Task: estimate the r²SCANh result for Rb2NbSCl5 [I4mm].
Answer: calculated minimum direct energy gap 2.88 eV

Q: What does r²SCAN give for Ba2ScRuO6 [I4/mmm]?
A: The density ρ is 6.36 g/cm^3, the energy relative to competing phases is 9 meV per atom and the atomisation energy per atom is 5.90 eV atom⁻¹.

Task: estimate the DD-r²SCANH with spin-orbit coupling result for rhombohedral perovskite caesium germanium chloride.
Answer: calculated Eg 3.22 eV

Task: estimate the r²SCAN+U result for Gd2MgMnO6 [R-3, No. 148].
Answer: magnetic moment 0.00 Bohr magnetons per atom

Task: estimate the PBE result for lithium hexafluorogermanate [P42/mnm, No. 136].
Answer: magnetic moment 0.00 Bohr magnetons per atom

Q: What does PBE give for Ag2Mg3S4 [I222, No. 23]?
A: The density ρ is 3.25 g/cm^3, the energy relative to competing phases is 62 meV per atom and the atomisation energy per atom is 3.34 eV atom⁻¹.

Q: What does HSE06 give for KPd3Br7 [R3, No. 146]?
A: The calculated minimum direct energy gap is 2.15 eV.

Q: What does r²SCAN give for Li4Ni3MnO8 [R-3m, No. 166] (remark: the magnetic order is undecided)?
A: The magnetic moment is 0.06 Bohr magnetons per atom.

Q: What does GW (G0W0 from r²SCAN) give for Ca3YSb3 [R3c, No. 161] (start: r²SCAN)?
A: The calculated Eg is 0.90 eV.

Task: estimate the r²SCAN+U result for CoMnF8 [P-1, No. 2].
Answer: bulk modulus B 27 GPa, modulus of rigidity 16 GPa and E 41 GPa

Q: What does r²SCAN give for Y2Sc3Cu5Ge5 [R3m, No. 160] (without spin polarization)?
A: The E_f is -0.70 eV atom⁻¹.

Task: estimate the r²SCAN0 result for Cs2NaLiF4 [Amm2].
Answer: E_f -2.94 eV atom⁻¹

Q: What does r²SCAN give for KV2O5 [Cc, No. 9]?
A: The magnetic moment is 0.00 Bohr magnetons per atom.

Task: estimate the r²SCAN+rVV10 result for PbYCl5 [P21/c, No. 14].
Answer: V/N 26.6 Å3/atom

Q: What does r²SCAN+rVV10 give for CdPO3F [R-3, No. 148]?
A: The bulk modulus is 36 GPa.

Q: What does r²SCAN give for EuPtAs [I41md, No. 109]?
A: The E_f is -1.24 eV atom⁻¹.